Relaxed structures from a DFT study of Li on Ga's site in GaAl3P4 (P-43m)

They can include metastable forms and reference structures, such as a clean host or a free molecule. Learned potentials proposed many of the starting structures, and made any amorphous part.

A periodic cell (Al36Ga11LiP48, charge +1, atomic moments summing to 1.5 μB), relaxed in r2SCAN:
96
Lattice="5.4726 10.9453 5.4726 5.4726 5.4726 -10.9453 -5.4726 10.9453 -5.4726" pbc="T T T"
P 1.432 17.858 -14.983
Al 2.742 10.945 -13.671
Al 0.002 13.674 -13.675
P 4.099 12.321 -12.314
P 1.367 15.049 -12.311
P 4.106 17.79 -12.307
P 4.101 23.256 -12.312
Al 2.725 8.225 -10.9
Ga 0.002 10.946 -10.932
Ga 5.471 10.959 -10.943
Al -2.726 13.678 -10.943
Al 2.732 13.683 -10.943
Ga -0.001 16.418 -10.945
Ga 5.467 16.413 -10.946
Al 2.733 19.15 -10.942
Ga 5.472 21.892 -10.943
P 4.109 9.588 -9.568
P 1.371 12.313 -9.573
P 6.843 12.321 -9.572
P -1.368 15.048 -9.576
P 4.099 15.05 -9.576
P 1.366 17.787 -9.576
P 4.107 20.521 -9.576
P 6.846 23.252 -9.569
Al 2.728 5.474 -8.195
Al -0.003 8.206 -8.195
Al 5.46 8.215 -8.199
Al -2.728 10.948 -8.212
Al 2.731 10.945 -8.202
Al 0.001 13.681 -8.211
Al 5.463 13.68 -8.21
Al 2.732 16.418 -8.211
Al 8.188 16.398 -8.228
Al 5.47 19.149 -8.206
Al 2.736 21.881 -8.205
P 9.482 17.882 -6.933
P 4.098 6.843 -6.837
P 1.366 9.573 -6.837
P 6.845 9.582 -6.834
P -1.367 12.316 -6.844
P 4.099 12.313 -6.839
P 1.37 15.046 -6.844
P 6.833 15.044 -6.84
P 4.099 17.786 -6.843
P 1.363 20.521 -6.838
P 6.844 20.514 -6.84
P 4.104 23.242 -6.832
Ga 0.01 5.474 -5.465
Al -2.733 8.204 -5.469
Al 2.731 8.207 -5.468
Ga -0.001 10.947 -5.472
Ga 5.458 10.941 -5.469
Al -2.729 13.686 -5.483
Al 2.732 13.68 -5.47
Al 8.196 13.674 -5.473
Ga 0 16.415 -5.483
Ga 5.468 16.421 -5.473
Li 10.939 16.411 -5.465
Al 2.731 19.153 -5.476
P 1.368 6.839 -4.096
P -1.367 9.576 -4.105
P 4.098 9.572 -4.099
P 1.367 12.315 -4.102
P 6.833 12.3 -4.096
P 4.104 15.049 -4.107
P -1.363 15.054 -4.099
P 1.371 17.774 -4.107
P 6.834 17.78 -4.091
P 4.107 20.507 -4.106
P 9.506 14.984 -4.034
Al 0.044 2.751 -2.744
Al 2.74 5.472 -2.736
Al -0.002 8.21 -2.735
Al 5.473 8.208 -2.736
Al -2.733 10.941 -2.733
Al 2.732 10.944 -2.736
Al -0.001 13.676 -2.736
Al 5.466 13.682 -2.738
Al 2.735 16.408 -2.733
Al -0.005 19.148 -2.743
P 1.373 4.115 -1.358
P 4.103 6.842 -1.37
P 1.365 9.577 -1.37
P 4.1 12.314 -1.372
P 1.365 15.047 -1.362
P 6.834 15.033 -1.358
P 4.108 17.767 -1.364
P 1.429 20.461 -1.433
Al 2.733 8.208 -0.006
Ga 5.468 10.947 -0.003
Al 2.738 13.676 0
P 4.103 9.571 1.363
P 1.358 12.318 1.359
P 6.849 12.306 1.365
P 4.102 15.039 1.379
Al 2.731 5.473 2.732

A periodic cell (Al36Ga11LiP48, charge +3, atomic moments summing to 0.3 μB), relaxed in r2SCAN:
96
Lattice="5.4726 10.9453 5.4726 5.4726 5.4726 -10.9453 -5.4726 10.9453 -5.4726" pbc="T T T"
P 0.038 16.469 -16.365
Al 2.744 10.927 -13.662
Al 0.029 13.681 -13.696
Al 2.839 16.387 -13.571
P 4.095 12.317 -12.313
P 1.347 15.081 -12.325
P 4.118 17.836 -12.29
P 4.097 23.284 -12.31
Al 2.731 8.173 -10.906
Ga 0.002 10.952 -10.932
Ga 5.472 10.971 -10.937
Al 2.734 13.687 -10.947
Ga 0.006 16.422 -10.902
Ga 5.459 16.396 -10.949
Al 2.739 19.156 -10.897
Ga 5.473 21.889 -10.935
P 4.125 9.559 -9.59
P 1.367 12.315 -9.571
P 6.836 12.324 -9.571
P -1.373 15.048 -9.562
P 4.093 15.051 -9.574
P 1.369 17.789 -9.552
P 6.788 17.848 -9.619
P 4.104 20.539 -9.559
P 6.844 23.243 -9.562
Al 8.086 16.459 -8.32
Al 2.735 5.5 -8.235
Al -0.017 8.228 -8.188
Al 2.733 10.942 -8.202
Al -2.773 10.972 -8.197
Al 8.197 10.971 -8.21
Al -0.004 13.678 -8.201
Al 5.453 13.673 -8.215
Al 2.735 16.413 -8.196
Al 5.46 19.175 -8.184
Al 2.742 21.875 -8.173
Al 5.397 8.341 -8.058
Li 9.548 15.043 -6.859
P 4.108 23.284 -6.853
P 4.12 6.816 -6.843
P 1.371 9.577 -6.835
P 6.88 9.603 -6.803
P -1.382 12.288 -6.812
P 4.095 12.314 -6.841
P 1.366 15.038 -6.841
P 6.845 15.044 -6.848
P 9.591 17.678 -6.815
P 4.106 17.789 -6.84
P 1.361 20.516 -6.821
P 6.861 20.502 -6.817
Al 2.745 2.755 -5.478
Ga 0.003 5.478 -5.46
Al 2.73 8.205 -5.465
Ga 0.032 10.95 -5.454
Ga 5.431 10.942 -5.458
Al 2.736 13.684 -5.466
Al -2.599 13.806 -5.529
Ga 0.003 16.414 -5.5
Ga 5.463 16.42 -5.468
Al 2.757 19.169 -5.478
Al -2.762 8.208 -5.432
Al 8.09 13.576 -5.428
P 9.609 15.077 -4.212
P 1.365 6.838 -4.093
P -1.388 9.606 -4.114
P 4.092 9.564 -4.096
P 1.384 12.317 -4.092
P 4.113 15.044 -4.101
P -1.342 15.076 -4.052
P 1.425 17.746 -4.138
P 6.813 17.79 -4.088
P 4.077 20.541 -4.074
P 6.797 12.272 -4.037
Al 0.034 19.05 -2.843
Al 0.029 2.7 -2.729
Al 2.733 5.467 -2.726
Al -0.01 8.212 -2.728
Al 5.469 8.211 -2.726
Al 2.738 10.941 -2.726
Al 0.039 13.684 -2.722
Al 5.455 13.695 -2.707
Al 2.762 16.403 -2.72
P 4.096 6.841 -1.366
P 1.362 9.578 -1.368
P 4.095 12.316 -1.356
P 1.378 15.066 -1.357
P 6.859 15.067 -1.386
P 4.082 17.811 -1.353
P 1.346 4.083 -1.334
P 1.25 20.551 -1.322
Al 2.721 8.199 -0.008
Ga 5.468 10.947 0.002
Al 2.752 13.702 -0.001
P 4.087 9.571 1.384
P 6.846 12.317 1.352
P 4.119 15.029 1.401

A periodic cell (Al18Ga5LiP24, charge +4), relaxed in HSE06:
48
Lattice="-5.4726 -5.4726 5.4726 -5.4726 5.4726 5.4726 -5.4726 0 -10.9453" pbc="T T T"
P -6.756 -1.269 -9.65
Al -8.163 0.07 -8.206
P -9.562 -1.298 -6.811
P -6.858 1.412 -6.764
Al -7.863 -2.388 -5.707
P -10.84 -5.355 -5.352
Ga -10.906 0.107 -5.42
Ga -5.426 0.093 -5.391
Al -8.236 2.809 -5.381
P -12.307 -1.293 -4.08
P -6.774 -1.306 -4.002
P -9.532 1.409 -4.049
Al -2.8 0.091 -2.779
Al -10.864 2.811 -2.753
Al -13.689 0.07 -2.666
Al -8.156 0.089 -2.685
Al -11.191 -2.389 -2.392
P -12.239 1.412 -1.372
P -6.761 -4.026 -1.289
P -15.14 -1.271 -1.269
P -9.478 -1.305 -1.312
P -4.043 -1.325 -1.323
P -6.799 1.42 -1.305
P -9.585 4.16 -1.302
Ga -5.459 0.005 0.041
Al -8.141 -2.678 0.075
Ga -10.851 0.097 0.061
Al -8.164 2.771 0.062
P -9.568 -3.98 1.396
P -12.256 -1.31 1.361
P -9.502 1.415 1.428
P -4.041 1.369 1.366
P -6.813 4.153 1.44
P -6.789 -1.351 1.467
Al -5.405 2.684 2.679
Al -10.916 -2.677 2.815
Al -5.428 -2.727 2.813
Al -8.159 0.037 2.792
Al -10.854 2.76 2.778
Al -13.354 -0.22 3.067
P -6.81 1.444 4.149
Li -6.791 4.151 4.141
P -6.752 -4.182 4.212
P -9.499 -1.35 4.152
Al -8.16 -2.724 5.527
Ga -10.879 -0.008 5.529
Al -8.269 2.692 5.556
P -9.581 1.377 6.928

A periodic cell (Al18Ga5LiP24, charge +3, net moment 1 μB), relaxed in HSE06:
48
Lattice="-5.4726 -5.4726 5.4726 -5.4726 5.4726 5.4726 -5.4726 0 -10.9453" pbc="T T T"
P -6.761 -1.288 -9.642
Al -8.146 0.043 -8.165
P -9.534 -1.335 -6.766
P -6.823 1.435 -6.794
P -9.659 4.188 -6.747
Al -8.026 -2.57 -5.474
P -10.848 -5.369 -5.359
Ga -10.897 0.083 -5.414
Ga -5.445 0.074 -5.419
Al -8.204 2.811 -5.387
P -12.265 -1.328 -4.055
P -6.768 -1.301 -4.004
P -9.528 1.417 -4.047
Al -2.808 0.11 -2.791
Al -13.647 0.052 -2.65
Al -8.148 0.084 -2.679
Al -10.868 2.812 -2.721
Al -10.976 -2.544 -2.538
P -6.761 -4.036 -1.292
P -9.472 -1.298 -1.298
P -4.032 -1.324 -1.323
P -12.262 1.436 -1.335
P -6.793 1.429 -1.303
P -9.56 4.211 -1.345
Ga -5.446 0.016 0.045
Ga -10.874 0.081 0.048
Al -8.179 2.8 0.03
Al -8.127 -2.674 0.071
P -9.59 -3.97 1.385
P -12.29 -1.267 1.386
P -9.511 1.426 1.41
P -4.019 1.36 1.388
P -6.822 4.149 1.44
P -6.777 -1.343 1.473
Al -5.4 2.684 2.681
Al -5.411 -2.721 2.825
Al -10.939 -2.645 2.808
Al -8.164 0.052 2.784
Al -10.864 2.768 2.785
Al -13.545 0.044 2.866
Li -6.816 4.155 4.14
P -6.76 -4.178 4.201
P -9.498 -1.343 4.156
P -6.803 1.44 4.154
Al -8.147 -2.717 5.536
Ga -10.894 -0.003 5.525
Al -8.268 2.683 5.568
P -9.565 1.361 6.945

A periodic cell (Al18Ga5LiP24, charge +2), relaxed in HSE06:
48
Lattice="-5.4726 -5.4726 5.4726 -5.4726 5.4726 5.4726 -5.4726 0 -10.9453" pbc="T T T"
Al -8.122 0.027 -8.105
P -6.753 1.484 -6.848
P -9.485 -1.389 -6.689
Ga -5.473 0.063 -5.451
P -10.875 -5.419 -5.388
Ga -10.885 0.054 -5.402
Al -8.166 2.818 -5.397
Al -8.199 -2.756 -5.181
P -12.178 -1.387 -4.004
P -6.775 -1.302 -4.014
P -9.52 1.429 -4.041
Al -2.828 0.127 -2.803
Al -10.652 -2.751 -2.73
Al -5.406 -2.693 -2.683
Al -8.139 0.079 -2.666
Al -10.878 2.82 -2.689
Al -13.585 0.028 -2.631
P -9.537 4.286 -1.407
P -6.777 -4.042 -1.306
P -9.485 -1.295 -1.301
P -4.03 -1.321 -1.319
P -12.311 1.483 -1.272
P -6.791 1.45 -1.299
Ga -10.91 0.067 0.026
Al -8.203 2.84 -0.003
Al -8.119 -2.657 0.061
Ga -5.443 0.027 0.054
P -1.312 -1.309 1.304
P -9.615 -3.952 1.371
P -12.358 -1.189 1.421
P -3.993 1.344 1.406
P -9.526 1.439 1.386
P -6.831 4.153 1.434
P -6.764 -1.347 1.49
Al -13.735 0.342 2.686
Al -5.402 2.672 2.671
Al -10.969 -2.601 2.793
Al -8.171 0.066 2.773
Al -5.377 -2.717 2.856
Li -6.849 4.136 4.113
P -6.771 -4.187 4.192
P -9.491 -1.344 4.16
P -6.799 1.428 4.159
P -4.186 4.162 4.174
Ga -10.905 0.01 5.513
Al -8.115 -2.703 5.563
Al -8.275 2.666 5.573
P -9.549 1.334 6.966

A periodic cell (Al18Ga5LiP24, charge +1, net moment 3 μB), relaxed in HSE06:
48
Lattice="-5.4726 -5.4726 5.4726 -5.4726 5.4726 5.4726 -5.4726 0 -10.9453" pbc="T T T"
P -9.584 -1.363 -6.83
P -6.824 1.374 -6.843
Al -8.19 -2.712 -5.488
Ga -5.453 0.003 -5.471
Al -8.176 2.724 -5.438
P -9.521 -4.036 -4.062
P -6.831 -1.354 -4.109
P -9.565 1.367 -4.106
Al -5.477 -2.734 -2.75
Al -10.955 -2.714 -2.737
Al -8.199 0.001 -2.741
Al -2.739 -0.005 -2.748
Al -10.889 2.716 -2.704
P -6.844 -4.087 -1.375
P -9.567 -1.36 -1.374
P -4.113 -1.361 -1.387
P -12.306 1.373 -1.363
P -6.839 1.376 -1.38
P -9.558 4.114 -1.366
Al -8.205 -2.727 -0.006
Ga -10.93 -0.002 0.009
Ga -5.48 0.003 -0.017
Al -8.204 2.732 -0.006
P -9.569 -4.087 1.362
P -12.3 -1.363 1.376
P -6.842 -1.359 1.363
P -9.57 1.379 1.368
P -4.107 1.377 1.361
P -6.851 4.114 1.355
P -1.517 -1.51 1.515
Al -10.935 -2.735 2.738
Al -5.456 -2.712 2.724
Al -13.671 -0.005 2.733
Al -8.211 0.001 2.728
Al -5.52 2.726 2.706
Al -2.774 0.044 2.773
P -6.891 -4.034 4.047
P -9.577 -1.358 4.098
P -6.848 1.367 4.097
Al -8.248 2.714 5.424
Al -8.219 -2.713 5.482
Ga -10.957 -0.001 5.456
Ga -5.473 0.017 5.471
Li -5.498 5.378 5.496
P -6.834 -1.359 6.83
P -9.593 1.368 6.837
Al -8.176 0.041 8.176
P -9.457 -1.474 9.455

A periodic cell (Al18Ga5LiP24, net moment 2 μB), relaxed in HSE06:
48
Lattice="-5.4726 -5.4726 5.4726 -5.4726 5.4726 5.4726 -5.4726 0 -10.9453" pbc="T T T"
P -6.859 1.352 -6.839
Li -10.94 -5.457 -5.476
Al -8.161 -2.719 -5.526
Ga -5.466 -0.005 -5.501
Al -8.238 2.755 -5.511
P -6.83 -1.366 -4.108
P -9.579 1.38 -4.114
P -4.11 1.365 -4.121
P -9.419 -3.968 -3.958
Al -2.774 -0.056 -2.774
Al -8.221 0.003 -2.759
Al -10.976 2.756 -2.775
Al -10.993 -2.722 -2.706
Al -13.679 -0.036 -2.733
Al -5.473 2.725 -2.739
P -9.572 -1.368 -1.368
P -4.105 -1.396 -1.365
P -15.032 -1.34 -1.382
P -12.297 1.351 -1.39
P -6.847 1.356 -1.382
P -9.577 4.077 -1.375
Al -8.207 -2.74 -0.002
Ga -10.95 0.002 0.01
Ga -5.463 0.002 -0.017
Al -8.207 2.718 -0.003
P -12.309 -1.394 1.358
P -6.84 -1.368 1.363
P -1.385 -1.341 1.376
P -9.567 1.357 1.376
P -4.118 1.352 1.385
P -6.838 4.078 1.368
Al -5.42 -2.725 2.7
Al -2.735 -0.035 2.726
Al -10.943 2.725 2.732
Al -13.641 -0.056 2.767
Al -8.194 0.003 2.752
Al -5.44 2.758 2.768
P -6.997 -3.969 3.954
P -9.587 -1.365 4.101
P -4.111 -1.369 4.112
P -12.306 1.366 4.113
P -6.837 1.38 4.108
Al -8.256 -2.718 5.517
Ga -10.949 -0.005 5.492
Ga -5.471 0.008 5.469
Al -8.177 2.754 5.506
P -6.831 -1.369 6.825
P -9.557 1.35 6.833

A periodic cell (Al18Ga5LiP24, charge -1, net moment 1 μB), relaxed in HSE06 with forces of up to 0.12 eV/Å left:
48
Lattice="-5.4726 -5.4726 5.4726 -5.4726 5.4726 5.4726 -5.4726 0 -10.9453" pbc="T T T"
P -6.849 1.333 -6.861
Al -8.176 -2.709 -5.551
Ga -5.446 0.002 -5.504
Al -8.217 2.727 -5.524
P -6.827 -1.369 -4.123
P -9.573 1.372 -4.119
P -12.3 4.09 -4.082
P -9.427 -3.978 -3.987
Al -8.211 0.004 -2.767
Al -10.981 2.729 -2.764
Al -11.012 -2.721 -2.74
Al -2.696 0.044 -2.713
P -6.838 -4.099 -1.373
P -15.006 -1.369 -1.363
P -9.577 -1.373 -1.393
P -4.074 -1.378 -1.382
P -12.302 1.335 -1.384
P -6.836 1.365 -1.392
P -9.569 4.067 -1.379
Li -0.078 -0.022 -0.056
Al -8.21 -2.73 -0.009
Ga -10.947 -0.006 0.004
Ga -5.446 0.005 -0.025
Al -8.188 2.73 0.002
P -9.568 -4.113 1.35
P -6.836 -1.347 1.333
P -12.306 -1.403 1.35
P -9.566 1.364 1.365
P -4.092 1.37 1.35
P -6.839 4.097 1.383
Al -10.928 -2.742 2.723
Al -5.517 -2.745 2.726
Al -2.729 -0.051 2.692
Al -8.192 0.002 2.737
Al -10.928 2.742 2.731
Al -13.644 -0.058 2.752
Al -5.42 2.758 2.757
P -6.84 -4.062 4.088
P -9.591 -1.351 4.093
P -4.125 -1.364 4.079
P -6.836 1.387 4.096
Al -8.206 -2.747 5.415
Ga -10.944 -0.003 5.489
Ga -5.473 -0.001 5.457
Al -8.178 2.751 5.519
P -6.856 -1.363 6.805
P -9.586 1.367 6.842
Al -8.229 -0.037 8.206

A periodic cell (Al18Ga5LiP24, charge -2), relaxed in HSE06:
48
Lattice="-5.4726 -5.4726 5.4726 -5.4726 5.4726 5.4726 -5.4726 0 -10.9453" pbc="T T T"
P -6.837 1.357 -6.868
Ga -5.462 0.006 -5.511
Al -8.224 2.742 -5.532
Al -8.229 -2.749 -5.436
P -9.564 -4.08 -4.091
P -6.821 -1.35 -4.117
P -9.575 1.382 -4.107
P -12.319 4.081 -4.098
Al -10.909 -2.747 -2.759
Al -8.216 0.004 -2.751
Al -11 2.737 -2.751
Al -5.475 -2.722 -2.728
Al -13.697 -0.053 -2.713
Al -2.708 0.053 -2.722
P -6.835 -4.103 -1.354
P -4.074 -1.377 -1.384
P -9.585 -1.345 -1.356
P -12.325 1.356 -1.351
P -6.841 1.377 -1.386
P -9.567 4.089 -1.394
Al -8.207 -2.718 -0.003
Ga -10.966 0.003 0.02
Ga -5.449 0.003 -0.028
Al -8.208 2.746 -0.003
P -9.58 -4.102 1.348
P -6.83 -1.344 1.349
P -4.09 1.357 1.344
P -12.34 -1.376 1.377
P -9.573 1.377 1.38
P -6.848 4.09 1.386
Al -10.941 -2.722 2.722
Al -2.719 -0.053 2.706
Al -8.199 0.004 2.745
Al -13.706 0.053 2.716
Al -5.415 2.739 2.745
Al -5.506 -2.746 2.752
P -6.849 -4.08 4.085
P -9.592 -1.351 4.11
P -4.105 -1.371 4.106
P -6.84 1.383 4.101
P -4.098 4.084 4.093
Al -8.184 -2.749 5.43
Li -5.473 -5.466 5.473
Ga -10.952 0.006 5.503
Ga -5.471 -0.007 5.468
Al -8.192 2.741 5.526
P -6.835 -1.37 6.833
P -9.579 1.357 6.862

A periodic cell (Al18Ga5LiP24, charge -1, net moment 1 μB), relaxed in HSE06:
48
Lattice="-5.4726 -5.4726 5.4726 -5.4726 5.4726 5.4726 -5.4726 0 -10.9453" pbc="T T T"
P -6.842 1.373 -6.872
Ga -5.477 0.015 -5.485
Al -8.223 -2.731 -5.439
Al -8.178 2.703 -5.429
P -9.531 -4.104 -4.106
P -6.834 -1.348 -4.103
P -9.596 1.375 -4.084
Al -10.9 -2.76 -2.774
Al -5.471 -2.715 -2.726
Al -8.213 0.008 -2.737
Al -2.745 0.05 -2.724
Al -10.993 2.759 -2.735
P -6.83 -4.092 -1.353
P -9.579 -1.363 -1.37
P -4.098 -1.357 -1.358
P -6.851 1.385 -1.368
P -9.582 4.116 -1.379
P -12.311 1.375 -1.338
Al -8.206 -2.719 0
Ga -10.945 -0.002 0.005
Ga -5.47 0.021 -0.003
Li -0.043 0.027 0.026
Al -8.228 2.751 -0.004
P -9.588 -4.087 1.351
P -12.313 -1.355 1.389
P -6.839 -1.344 1.359
P -9.582 1.377 1.376
P -4.078 1.376 1.371
P -6.873 4.119 1.369
Al -10.946 -2.73 2.737
Al -2.719 -0.054 2.717
Al -13.69 0.046 2.738
Al -8.21 0.008 2.738
Al -5.528 2.708 2.704
Al -5.512 -2.732 2.755
P -6.848 -4.098 4.064
P -9.579 -1.362 4.102
P -4.113 -1.366 4.11
P -6.862 1.373 4.123
Al -8.181 -2.756 5.425
Ga -10.948 -0.004 5.479
Ga -5.472 -0.004 5.471
Al -8.21 2.756 5.523
P -6.841 -1.381 6.838
P -9.61 1.375 6.842
P -6.847 4.077 6.847
Al -8.174 0.055 8.175
P -9.428 -1.508 9.428

A periodic cell (Al18Ga5LiP24, charge +4), relaxed in DD-RSH-CAM:
48
Lattice="-5.4726 -5.4726 5.4726 -5.4726 5.4726 5.4726 -5.4726 0 -10.9453" pbc="T T T"
P -6.754 -1.266 -9.65
Al -8.161 0.07 -8.208
P -9.561 -1.299 -6.815
P -6.863 1.414 -6.764
Al -7.868 -2.393 -5.707
Ga -10.906 0.107 -5.419
Ga -5.428 0.091 -5.388
Al -8.239 2.81 -5.381
P -10.837 -5.353 -5.349
P -12.311 -1.294 -4.078
P -6.781 -1.314 -3.998
P -9.53 1.412 -4.046
Al -2.797 0.093 -2.776
Al -10.865 2.813 -2.756
Al -13.691 0.07 -2.665
Al -8.157 0.09 -2.685
Al -11.191 -2.394 -2.397
P -12.24 1.413 -1.377
P -6.767 -4.023 -1.297
P -15.14 -1.269 -1.267
P -9.474 -1.313 -1.319
P -4.039 -1.326 -1.324
P -6.801 1.423 -1.307
P -9.585 4.158 -1.303
Ga -5.46 0.004 0.043
Al -8.141 -2.679 0.076
Ga -10.848 0.095 0.058
Al -8.163 2.773 0.063
P -9.565 -3.978 1.401
P -12.257 -1.313 1.36
P -9.498 1.416 1.43
P -4.038 1.373 1.369
P -6.814 4.153 1.443
P -6.791 -1.355 1.472
Al -5.404 2.687 2.681
Al -10.917 -2.676 2.815
Al -5.428 -2.73 2.815
Al -8.158 0.038 2.793
Al -10.853 2.76 2.777
Al -13.359 -0.218 3.061
P -6.812 1.448 4.147
Li -6.792 4.15 4.139
P -6.749 -4.183 4.214
P -9.495 -1.353 4.15
Al -8.157 -2.726 5.526
Ga -10.88 -0.007 5.526
Al -8.266 2.695 5.558
P -9.578 1.381 6.929

A periodic cell (Al18Ga5LiP24, charge +3, net moment 1 μB), relaxed in DD-RSH-CAM:
48
Lattice="-5.4726 -5.4726 5.4726 -5.4726 5.4726 5.4726 -5.4726 0 -10.9453" pbc="T T T"
P -6.758 -1.285 -9.641
Al -8.143 0.043 -8.167
P -9.534 -1.335 -6.771
P -6.828 1.437 -6.794
P -9.658 4.191 -6.745
Al -8.027 -2.571 -5.481
P -10.844 -5.365 -5.355
Ga -10.898 0.084 -5.414
Ga -5.448 0.072 -5.416
Al -8.207 2.813 -5.387
P -12.27 -1.328 -4.054
P -6.775 -1.309 -4
P -9.526 1.419 -4.045
Al -2.805 0.113 -2.787
Al -8.148 0.085 -2.68
Al -10.869 2.814 -2.724
Al -13.65 0.052 -2.649
Al -10.981 -2.546 -2.54
P -6.767 -4.034 -1.299
P -9.467 -1.306 -1.306
P -4.028 -1.325 -1.325
P -12.261 1.438 -1.342
P -6.796 1.432 -1.305
P -9.56 4.206 -1.345
Ga -5.446 0.016 0.047
Ga -10.872 0.078 0.043
Al -8.178 2.801 0.032
Al -8.126 -2.675 0.073
P -9.588 -3.968 1.389
P -12.291 -1.271 1.386
P -9.508 1.427 1.412
P -4.017 1.364 1.391
P -6.824 4.148 1.444
P -6.779 -1.347 1.477
Al -5.398 2.688 2.683
Al -5.411 -2.723 2.827
Al -10.938 -2.644 2.809
Al -8.163 0.053 2.785
Al -10.862 2.767 2.786
Al -13.547 0.037 2.864
Li -6.815 4.154 4.139
P -6.757 -4.178 4.204
P -9.494 -1.346 4.154
P -6.806 1.445 4.152
Al -8.145 -2.719 5.536
Ga -10.895 -0.002 5.523
Al -8.265 2.686 5.57
P -9.563 1.365 6.946

A periodic cell (Al18Ga5LiP24, charge +2), relaxed in DD-RSH-CAM with forces of up to 0.12 eV/Å left:
48
Lattice="-5.4726 -5.4726 5.4726 -5.4726 5.4726 5.4726 -5.4726 0 -10.9453" pbc="T T T"
Al -8.12 0.027 -8.106
P -6.759 1.487 -6.848
P -9.483 -1.389 -6.693
P -10.871 -5.414 -5.384
Ga -10.887 0.056 -5.403
Ga -5.476 0.061 -5.449
Al -8.169 2.82 -5.397
Al -8.201 -2.758 -5.188
P -12.183 -1.388 -4.002
P -6.781 -1.31 -4.01
P -9.518 1.431 -4.039
Al -2.826 0.13 -2.8
Al -10.659 -2.753 -2.732
Al -5.404 -2.694 -2.682
Al -8.138 0.08 -2.666
Al -10.877 2.822 -2.692
Al -13.587 0.028 -2.63
P -9.535 4.282 -1.407
P -6.783 -4.041 -1.313
P -9.48 -1.302 -1.307
P -4.027 -1.322 -1.321
P -12.311 1.487 -1.278
P -6.794 1.454 -1.301
Ga -10.909 0.064 0.022
Al -8.202 2.841 -0.001
Al -8.118 -2.658 0.062
Ga -5.443 0.028 0.055
P -1.311 -1.307 1.305
P -9.614 -3.95 1.374
P -12.359 -1.193 1.422
P -3.991 1.347 1.41
P -9.524 1.44 1.388
P -6.833 4.152 1.438
P -6.766 -1.351 1.495
Al -13.738 0.336 2.683
Al -5.399 2.675 2.673
Al -10.969 -2.6 2.794
Al -8.17 0.067 2.774
Al -5.377 -2.719 2.858
Li -6.849 4.136 4.112
P -6.769 -4.186 4.194
P -9.486 -1.347 4.158
P -6.802 1.434 4.157
P -4.184 4.164 4.176
Ga -10.905 0.009 5.511
Al -8.113 -2.705 5.563
Al -8.273 2.669 5.575
P -9.546 1.337 6.967

A periodic cell (Al18Ga5LiP24, charge +1, net moment 3 μB), relaxed in DD-RSH-CAM:
48
Lattice="-5.4726 -5.4726 5.4726 -5.4726 5.4726 5.4726 -5.4726 0 -10.9453" pbc="T T T"
P -9.581 -1.364 -6.834
P -6.828 1.377 -6.845
Al -8.191 -2.714 -5.489
Ga -5.454 0.003 -5.47
Al -8.178 2.726 -5.438
P -9.521 -4.036 -4.061
P -6.835 -1.359 -4.107
P -9.563 1.369 -4.103
Al -5.477 -2.735 -2.75
Al -10.957 -2.716 -2.738
Al -8.199 0.001 -2.741
Al -2.738 -0.006 -2.747
Al -10.888 2.719 -2.707
P -6.848 -4.085 -1.379
P -9.565 -1.364 -1.378
P -4.11 -1.364 -1.389
P -12.308 1.377 -1.367
P -6.842 1.378 -1.382
P -9.555 4.112 -1.368
Al -8.205 -2.727 -0.005
Ga -10.93 -0.002 0.008
Ga -5.479 0.003 -0.016
Al -8.203 2.732 -0.006
P -9.565 -4.086 1.366
P -12.302 -1.366 1.378
P -6.845 -1.364 1.367
P -9.567 1.381 1.37
P -4.105 1.381 1.365
P -6.853 4.112 1.357
P -1.514 -1.507 1.512
Al -10.934 -2.735 2.738
Al -5.454 -2.714 2.726
Al -13.672 -0.006 2.732
Al -8.211 0.001 2.728
Al -5.52 2.728 2.708
Al -2.771 0.043 2.771
P -6.891 -4.033 4.047
P -9.573 -1.362 4.095
P -6.851 1.369 4.095
Al -8.245 2.716 5.424
Al -8.218 -2.714 5.483
Ga -10.957 -0.001 5.455
Ga -5.473 0.016 5.471
Li -5.497 5.38 5.495
P -6.838 -1.361 6.834
P -9.589 1.371 6.838
Al -8.178 0.041 8.178
P -9.459 -1.472 9.457

A periodic cell (Al18Ga5LiP24, net moment 2 μB), relaxed in DD-RSH-CAM:
48
Lattice="-5.4726 -5.4726 5.4726 -5.4726 5.4726 5.4726 -5.4726 0 -10.9453" pbc="T T T"
P -6.869 1.353 -6.841
Al -8.163 -2.72 -5.535
Ga -5.467 0 -5.499
Al -8.244 2.761 -5.514
P -6.83 -1.376 -4.109
P -9.577 1.385 -4.113
P -4.103 1.365 -4.11
P -9.421 -3.97 -3.958
Al -2.769 -0.069 -2.776
Al -8.216 0.004 -2.764
Al -10.979 2.763 -2.783
Al -11 -2.725 -2.702
Al -13.681 -0.036 -2.727
Al -5.476 2.723 -2.74
P -9.564 -1.372 -1.378
P -4.104 -1.397 -1.362
P -15.044 -1.322 -1.368
P -12.295 1.357 -1.397
P -6.845 1.353 -1.38
P -9.583 4.068 -1.37
Al -8.208 -2.746 -0.005
Ga -10.951 -0.003 0.002
Ga -5.465 -0.004 -0.006
Al -8.207 2.714 -0.003
P -12.314 -1.396 1.359
P -6.853 -1.378 1.373
P -1.372 -1.322 1.361
P -9.569 1.354 1.374
P -4.119 1.358 1.39
P -6.831 4.071 1.363
Al -5.411 -2.725 2.699
Al -2.734 -0.035 2.719
Al -10.94 2.723 2.733
Al -13.648 -0.066 2.771
Al -8.197 0.005 2.757
Al -5.437 2.764 2.775
P -6.995 -3.972 3.951
P -9.584 -1.376 4.099
P -4.108 -1.365 4.108
P -12.311 1.365 4.103
P -6.839 1.387 4.107
Li -5.467 -5.441 5.468
Al -8.251 -2.718 5.526
Ga -10.945 -0.002 5.489
Ga -5.473 0.008 5.47
Al -8.173 2.76 5.509
P -6.832 -1.368 6.833
P -9.549 1.352 6.837
